crystal  system  theory  remark  net Si growth per cycle (300 °C) [atoms/nm²]  net Ti growth per cycle (300 °C) [atoms/nm²]
thermal ALD of TiSi2 on Si/Ti-terminated C54-TiSi2(131) (axes a < b < c) from Ti(CH3CH(CH3)O)4, then SiHCl3, then H2  doses: 10 Pa for 2 s then 100 Pa for 10 s then 100 Pa for 10 s, with 5 s purges  a mean-field microkinetic model on rev-vdW-DF2 (worse than guessing on published processes)  this model missed its lab check; growth from the precursor alone may be false; the model has no sink for the precursor's carbon, so any that stays limits growth; some by-products' volatility is assumed; saturation is unsure, as dense layers rebuild the surface; no growth of TiSi2, with solid SiO2 favoured; that may be false, as this functional puts deposition too far uphill  -0.015  -0.0074